DFT results

Formula & Symmetry & Case & Method & Remark & Result \\
\hline
amorphous In-Ga-Zn oxide (In:Ga:Zn = 10:1:1) & - & Zn atom (bonded to 4 O at 1.89 to 2.04 Å), defect-free, quenched sample 4 & r²SCAN with semicore states & such values missed their lab check; a learned potential made the glass & zinc-67 quadrupolar coupling C_Q -19.7 MHz \\
Ge-Ge bond cleavage in GeH(OH)$_2$-GeH$_3$ (a cluster model of germanium) by HF$_2$⁻ in aqueous solution & - & with 3 extra explicit water molecules and 1 M etchant, via an associative route & ωB97M-V/SMD//B3LYP-D4 & this method missed its lab check & ΔG(separated reactants → reactant complex) at 25 °C 20.2 kJ mol⁻¹; ΔG‡(TS1) vs. separated reactants (Ge–F formation, 25 °C) 41.5 kJ mol⁻¹; Gibbs free energy of the first intermediate (adduct) relative to the separated reactants at 25 °C 36.4 kJ mol⁻¹; G$_{rel}$ of the second TS (Ge–Ge bond rupture, 25 °C, zero at the isolated reactants) 120.5 kJ mol⁻¹; Gibbs free energy of the second intermediate (bond cleaved, new group on the central atom) relative to the separated reactants at 25 °C 115.2 kJ mol⁻¹; free energy of the third transition state (2 hydrogen transfers) relative to the isolated reactants at 25 °C 117.2 kJ mol⁻¹ \\
surface reaction Zn(C$_2$H$_5$)Cl_ads → Zn(C$_2$H$_5$)_ads + Cl_ads on single-crystal Rh(111) & - & - & optB88-vdW//rev-vdW-DF2 & the same calculation in rev-vdW-DF2 missed its lab check; no saddle, as the path falls straight to the products; a reactant or product has no intact minimum & E$_{max}$(proposed path) − E(gas-phase reactant) -1.78 eV \\
NTa & P$\bar{6}$m2 & Cu$_\text{i}$ center & RPBE on r²SCAN geometries & not checked against measurements & solution energy of Cu relative to bulk Cu 7.68 eV \\
free-standing Hf$_{0.5}$Zr$_{0.5}$O$_2$ slab (parent phase: tetragonal P42/nmc, orientation: (101), cation layers: 10) & - & pristine surface, alternating planes of hafnium and zirconium, indexed using lattice parameters 3.6, 3.6 and 5.2 Å & r²SCAN on r²SCAN+rVV10 geometries & not checked against measurements & surface energy (mean of both faces) 1.27 J/m²; energy measured from that of the bulk P21/c monoclinic structure 293.6 meV per cation; energy of the parent bulk crystal relative to the bulk monoclinic (P21/c) phase 114.1 meV per cation; absolute vacuum-level difference between the two surfaces 0.02 eV \\
low-density amorphous structure of InGaZnO$_4$ at 4.75 grams per cubic centimetre & - & Ga atom (bonded to 4 O at 1.80 to 1.86 Å), pristine, quenched model 6 & HSE06 on r²SCAN geometries & such values missed their lab check; a learned potential made the glass & ⁷¹Ga quadrupole coupling C_Q (eQV_zz/h) 15.8 MHz \\
Al(111) (clean surface) & - & C atom (in C2H5; bonded to 2 H and C, and to Al of the surface) of reacted ZnEt2 (split into C2H5Zn (on Al) and C2H5 (on Al)), adsorption density 0.91 nm⁻² & PBEsol ΔSCF on r²SCAN+rVV10 geometries & not checked against measurements; other products may be lower & core-level C 1s binding-energy shift (relative to C bonded to 2 H, C and Zn in gaseous ZnEt2, after adding the adsorbate-free surface's work function) -2.23 eV \\
Si-N cleavage in SiH$_2$(NH$_2$)-NHSiH$_3$ (cluster model of H-rich nitride or polysilazane, etchant: HF$_2$⁻, solvent: water) & - & with 3 extra explicit water molecules and 1 M etchant, via an associative route & DLPNO-CCSD(T)/CBS//B3LYP-D4 plus ωB97M-V/SMD solvation & this method missed its lab check & relative free energy ΔG of the adduct INT3 at 25 °C with the separated reactants as reference -1.8 kJ mol⁻¹; free energy of the product complex with respect to the isolated reactants at 25 °C -41.3 kJ mol⁻¹ \\
interstitial H in amorphous In-Ga oxide (In:Ga = 2:1) & - & 180-atom sample no. 4 & HSE06 + transition-state theory with r²SCAN prefactors & a learned potential made the glass; the activation energy is too high, to judge by measurements & base-10 logarithm of the defect diffusivity in cm²/s at 100 °C in the +1 charge state -18.1; base-10 logarithm of the defect diffusivity in cm²/s at 200 °C in the +1 charge state -14.7; base-10 logarithm of the defect diffusivity in cm²/s at 300 °C in the +1 charge state -12.5; base-10 logarithm of the defect diffusivity in cm²/s at 400 °C in the +1 charge state -10.9 \\
CH$_3$CH* + O* → CH$_3$C* + OH* on Co(0001) & - & - & r²SCAN+rVV10//rev-vdW-DF2 & the same calculation in rev-vdW-DF2 missed its lab check; its magnetic state may differ from rev-vdW-DF2's & barrier height from the separately adsorbed reactants 1.10 eV \\
bare Ru(0001) slab & - & bis(cyclopentadienyl)ruthenium adsorbed on a full inhibitor layer of trimethoxy(propyl)silane (bound by Si(nPr)(OMe)3 → SiC6H15O3* + ½ H2; 1.9 per nm²), simulation cell cross-section 1.57 nm² & transition-state theory on r²SCAN+rVV10 & not checked against measurements; with estimated vibrations & Arrhenius activation energy of molecular desorption at 250 °C 0.62 eV; log10 of the pre-exponential factor for molecular desorption in s⁻¹ at 250 °C 16.3; log10 of the molecular desorption rate constant in s⁻¹ at 150 °C 8.9; log10 of the molecular desorption rate constant in s⁻¹ at 250 °C 10.3; log10 of the molecular desorption rate constant in s⁻¹ at 350 °C 11.3 \\
bare Cu(111) & - & reaction [C4H9S]* + Ta(NMe2)5 → NMe2* + [C4H9S]Ta(NMe2)4 (Ta(NMe2)5 = pentakis(dimethylamido)tantalum) at a full inhibitor layer of butanethiol (bound by BuSH → C4H9S* + ½ H2; 6.1 per nm²), less one molecule per cell,, 1.48 nm² cell & optB88-vdW//r²SCAN+rVV10 & not checked against measurements; a surface atom is drawn up, over an unknown barrier; an inhibitor lifts off the surface, over an unknown barrier; includes a rearrangement of the surface; the top may be a constrained point on the way into the layer & energy of the transition state with respect to the separated reactants 1.56 eV \\